At the DFT-LDA level, zinc-blende gallium antimonide (F-43m) shows a ΔEf of -0.13 eV/atom. Measurements on it find a formation enthalpy of -41.8 kJ/mol, or -0.217 eV/atom (298 K).